DFT results

When the Ni-rich APB on (1 1 1) with R = 1/2[1 1̄ 1] in CsCl-type NiAl is calculated with r²SCAN, the radius of the largest sphere containing no nuclei is 1.63 Å. We ran r²SCAN on the asymmetric 43.2° grain boundary (5 -8 4)/(-10 -2 1) (Σ35) in fluorite PtAl2 (remark: may depend on the cell's size) and found that its radius of the largest sphere containing no nuclei is 2.56 Å. We ran r²SCAN on the Σ43 (761)[-111] symmetric tilt grain boundary in bcc Nb and found that its largest cavity radius, center to nearest nucleus is 2.02 Å. When the Σ5 (310)[001] symmetric tilt grain boundary in diamond-cubic Si is calculated with r²SCAN, the largest cavity radius, center to nearest nucleus is 2.53 Å. We ran r²SCAN on the Σ33 (554)[1-10] symmetric tilt grain boundary in bcc W and found that its largest cavity radius, center to nearest nucleus is 2.20 Å. When the (32-52) twin boundary in WC-type WC is calculated with r²SCAN, the largest cavity radius, center to nearest nucleus is 2.04 Å. We ran r²SCAN on the Σ9 (111)/(-1-15)[1-10] asymmetric tilt grain boundary in diamond-cubic Ge and found that its largest cavity radius, center to nearest nucleus is 2.97 Å. We ran r²SCAN on the Σ99 (7 7 10)[1-10] symmetric tilt grain boundary in bcc Mo and found that its largest cavity radius, center to nearest nucleus is 2.10 Å. We ran r²SCAN on the Σ11(113)[11̄0] symmetric tilt boundary in an fcc Au bicrystal and found that its largest cavity radius, center to nearest nucleus is 2.22 Å. We ran r²SCAN on the asymmetric 35.4° grain boundary (1 -4 1)/(-11 -4 5) (Σ27) in fcc Cu and found that its radius of the largest sphere containing no nuclei is 1.98 Å. When the Σ = 51 (117) STGB (tilt axis [11̄0]) in fcc-Al is calculated with r²SCAN, the largest cavity radius, center to nearest nucleus is 2.20 Å. When the Σ83 (119)[1-10] symmetric tilt grain boundary in rock-salt TaC is calculated with r²SCAN, the largest cavity radius, center to nearest nucleus is 2.27 Å. When the Σ3 (110) twist grain boundary in L12 Al3Sc is calculated with r²SCAN, the largest cavity radius, center to nearest nucleus is 2.19 Å. When the Σ67 (337)[1-10] symmetric tilt grain boundary in rock-salt HfN is calculated with r²SCAN (remark: may depend on the cell's size), the largest cavity radius, center to nearest nucleus is 2.25 Å. When the Σ5 (001) twist grain boundary in fcc Ir is calculated with r²SCAN, the largest cavity radius, center to nearest nucleus is 2.02 Å. When the (311) twin boundary in C11b MoSi2 is calculated with r²SCAN, the largest cavity radius, center to nearest nucleus is 2.14 Å.